formula, case, theory, remark, result
amorphous InGaZnO4 (cooled at 3 K/ps), "O atom (bonded to 2 In and 1 Ga; 3.36 Å from the defect) (the higher in coupling of 2 such) at interstitial H (charge +1; as a hydroxyl; nearest metals Zn at 2.4 Å, Zn at 2.4 Å, In at 2.5 Å, Ga at 2.6 Å and Ga at 2.9 Å)", r2SCAN, such values missed their lab check; a learned potential made the glass; includes a lasting rearrangement of the glass, oxygen-17 quadrupolar coupling C_Q 4.66 MHz; asymmetry parameter of the nuclear quadrupole interaction 0.15
"In-Ga-Zn oxide (amorphous, 2:1:1 metal atomic ratio)", "O atom (bonded to 1 In, 1 Ga and 1 Zn; 2.62 Å from the defect) at an O vacancy holding two H (charge 0; as two H on metals; the missing O was bonded to 2 Ga and 1 Zn; nearest metals Ga at 1.9 Å, Zn at 1.9 Å, Ga at 2.2 Å, Ga at 2.8 Å and In at 3.6 Å)", LAK on r2SCAN geometries, such values missed their lab check; a learned potential made the glass; includes a lasting rearrangement of the glass, oxygen-17 quadrupolar coupling C_Q 4.82 MHz
amorphous In-Zn-O with In:Zn = 1:1, "O atom (bonded to 2 In and 2 Zn; 2.63 Å from the defect) at an O vacancy holding two H (charge 0; as two H on metals; the missing O was bonded to 4 In; nearest metals In at 2.1 Å, In at 2.2 Å, In at 2.2 Å, In at 2.3 Å and Zn at 3.5 Å)", r2SCAN, such values missed their lab check; a learned potential made the glass, oxygen-17 quadrupolar coupling C_Q -1.68 MHz; asymmetry parameter of the nuclear quadrupole interaction 0.42
amorphous In-Ga-Zn oxide (In:Ga:Zn = 3:1:1), "O atom (bonded to 2 In, 1 Ga and 1 Zn; 3.69 Å from the defect) at interstitial H (charge -1; as a hydroxyl; nearest metals Zn at 2.3 Å, Zn at 2.4 Å, Ga at 2.5 Å, Ga at 2.6 Å and In at 2.6 Å)", HSE06 on r2SCAN geometries, "such values missed their lab check; a learned potential made the glass; it may ionize in a larger cell; metals trap two of the electrons, and in HSE06 such forms are almost never as stable as charge +1", oxygen-17 quadrupolar coupling C_Q 3.32 MHz
"In-Ga-Zn oxide (amorphous, 2:1:2 metal atomic ratio)", "O atom (bonded to 1 Ga and 2 Zn at 1.81 to 1.93 Å), undefected host, quenched structure no. 2", r2SCAN with semicore states, such values missed their lab check; a learned potential made the glass, oxygen-17 quadrupolar coupling C_Q 4.60 MHz
amorphous Ga-Zn oxide (Ga:Zn = 1:2), "O atom (bonded to 1 Ga and 2 Zn; 3.57 Å from the defect) at interstitial H (charge -1; as a hydroxyl; nearest metals Ga at 2.3 Å, Zn at 2.4 Å, Ga at 2.7 Å, Ga at 2.8 Å and Zn at 2.9 Å)", r2SCAN, "such values missed their lab check; a learned potential made the glass; metals trap two of the electrons, and in HSE06 such forms are almost never as stable as charge +1", oxygen-17 quadrupolar coupling C_Q 4.42 MHz; asymmetry parameter of the nuclear quadrupole interaction 0.83
"In-Ga-Zn oxide (amorphous, 1:3:6 metal atomic ratio)", "O atom (bonded to 1 Ga and 2 Zn; 2.87 Å from the defect) at an O vacancy holding one H (charge -1; as H on metal; the missing O was bonded to 1 In and 2 Zn; nearest metals Zn at 1.8 Å, In at 2.1 Å, Zn at 2.8 Å, Zn at 2.8 Å and Zn at 3.0 Å)", LAK on r2SCAN geometries, "such values missed their lab check; a learned potential made the glass; it may ionize in a larger cell; metals trap two of the electrons, and in HSE06 such forms are almost never as stable as charge +1", oxygen-17 quadrupolar coupling C_Q 5.00 MHz
amorphous In-Ga-Zn oxide (In:Ga:Zn = 1:3:2), "O atom (bonded to 2 Ga and 1 Zn; 2.70 Å from the defect) at interstitial H (charge -1; as H on metal; nearest metals Ga at 1.6 Å, Zn at 2.0 Å, Ga at 2.6 Å, Ga at 2.9 Å and Ga at 3.0 Å)", LAK on r2SCAN geometries, such values missed their lab check; a learned potential made the glass; usually not the lowest form at this charge, oxygen-17 quadrupolar coupling C_Q 3.53 MHz
"In-Ga-Zn oxide (amorphous, 1:1:4 metal atomic ratio)", "O atom (bonded to 4 Zn; 3.61 Å from the defect) (the lower in coupling of 2 such) at interstitial H (charge +1; as a hydroxyl; nearest metals Zn at 2.3 Å, Zn at 2.4 Å, Zn at 2.4 Å, Zn at 2.6 Å and Zn at 2.7 Å)", HSE06 on r2SCAN geometries, such values missed their lab check; a learned potential made the glass; includes a lasting rearrangement of the glass, oxygen-17 quadrupolar coupling C_Q -1.22 MHz
amorphous In-Zn-O with In:Zn = 1:3, "O atom (bonded to 2 In and 2 Zn; 3.97 Å from the defect) at interstitial H (charge +1; as a hydroxyl; nearest metals Zn at 2.4 Å, Zn at 2.5 Å, Zn at 2.5 Å, Zn at 2.5 Å and In at 2.6 Å)", HSE06 on r2SCAN geometries, such values missed their lab check; a learned potential made the glass, oxygen-17 quadrupolar coupling C_Q -1.56 MHz
"In-Ga-Zn oxide (amorphous, 2:1:3 metal atomic ratio)", "O atom (bonded to 1 In, 1 Ga and 1 Zn; 3.20 Å from the defect) at interstitial H (charge +1; as a hydroxyl; nearest metals Zn at 2.3 Å, Zn at 2.4 Å, Ga at 2.5 Å, In at 2.9 Å and In at 2.9 Å)", LAK on r2SCAN geometries, such values missed their lab check; a learned potential made the glass, oxygen-17 quadrupolar coupling C_Q 5.35 MHz
amorphous Ga2O3, "O atom (bonded to 3 Ga; 3.70 Å from the defect) at an O vacancy (charge +2; the missing O was bonded to 3 Ga; nearest metals Ga at 2.2 Å, Ga at 2.4 Å, Ga at 2.7 Å, Ga at 3.4 Å and Ga at 3.5 Å)", HSE06 on r2SCAN geometries, such values missed their lab check; a learned potential made the glass, oxygen-17 quadrupolar coupling C_Q 6.93 MHz
"In-Ga-Zn oxide (amorphous, 3:1:2 metal atomic ratio)", "O atom (bonded to 3 In and 1 Zn; 2.59 Å from the defect) at an O vacancy (charge 0; the missing O was bonded to 3 In; nearest metals In at 1.3 Å, In at 1.9 Å, In at 2.6 Å, In at 3.6 Å and Zn at 3.8 Å)", LAK on r2SCAN geometries, such values missed their lab check; a learned potential made the glass, oxygen-17 quadrupolar coupling C_Q -2.34 MHz
"In-Ga-Zn oxide (amorphous, 4:2:3 metal atomic ratio)", "O atom (bonded to 1 In, 1 Ga and 2 Zn; 3.78 Å from the defect) at an O vacancy holding two H (charge +2; as one H on metal and a hydroxyl; the missing O was bonded to 3 In and 1 Zn; nearest metals In at 2.0 Å, Zn at 2.1 Å, In at 2.3 Å, In at 2.7 Å and Ga at 3.1 Å)", r2SCAN, such values missed their lab check; a learned potential made the glass, oxygen-17 quadrupolar coupling C_Q 1.67 MHz; asymmetry parameter of the nuclear quadrupole interaction 0.67
amorphous Ga-Zn oxide (Ga:Zn = 5:1), "O atom (bonded to 3 Ga; to 4 Ga without the defect; 3.02 Å from the defect) at an O vacancy (charge +2; the missing O was bonded to 3 Ga; nearest metals Ga at 2.3 Å, Ga at 2.3 Å, Ga at 2.6 Å, Ga at 2.8 Å and Ga at 3.5 Å)", r2SCAN, such values missed their lab check; a learned potential made the glass, oxygen-17 quadrupolar coupling C_Q 3.35 MHz; asymmetry parameter of the nuclear quadrupole interaction 0.58
amorphous In-Ga-O with In:Ga = 1:2, "O atom (bonded to 2 In and 1 Ga at 1.80 to 2.15 Å), undefected host, quenched structure no. 1", HSE06 on r2SCAN geometries, such values missed their lab check; a learned potential made the glass, oxygen-17 quadrupolar coupling C_Q 4.88 MHz